Simulation summary

With DFT (r2SCAN), we obtain for B2 AuZn (space group Pm-3m) ((001) in-plane biaxial strain of +2%) a lowest zone-centre optic mode frequency (negative when imaginary) of 127.5 1/cm. With DFT-LDA, we obtain for PtIr (space group R-3m) a D(E) averaged from about 0.2 eV below to about 0.2 eV above E_F of 1.340 states/eV per atom and a mean Fermi velocity ⟨v_F⟩ of 4.886 10⁵ m/s.